Crystal  Symmetry  Method  Remark  Result
Y2BiO2(103)  I4/mmm  DFT (r2SCAN)  on (103), next to O and Y  ΔE‡_diss(H2*, r²SCAN) 0.83 eV; r²SCAN barrier height E_b for dissociative chemisorption of gaseous H2 0.72 eV; r2SCAN energy of H2 fragments coadsorbed on neighboring sites 0.37 eV; energy of the H2 dissociation transition state with the r2SCAN functional 0.72 eV
FeWN2(0001)  P6_3/mmc  DFT (r2SCAN)  on (0001), next to Fe  ΔE‡_diss(H2*, r²SCAN) 0.04 eV; energy of the H2 dissociation transition state with the r2SCAN functional -0.53 eV; r2SCAN energy of H2 fragments coadsorbed on neighboring sites -1.18 eV
Y3C4(100)  P4/mnc  DFT (r2SCAN)  on (100), next to Y  ΔE‡_diss(H2*, r²SCAN) 0.23 eV; r²SCAN barrier height E_b for dissociative chemisorption of gaseous H2 0.091 eV; r2SCAN energy of H2 fragments coadsorbed on neighboring sites -1.15 eV; energy of the H2 dissociation transition state with the r2SCAN functional 0.09 eV
ScNbO2(001)  P2_1/m  DFT (r2SCAN)  on the Nb side of (001), next to Nb  ΔE‡_diss(H2*, r²SCAN) 0.03 eV; energy of the H2 dissociation transition state with the r2SCAN functional -0.69 eV; r2SCAN energy of H2 fragments coadsorbed on neighboring sites -1.83 eV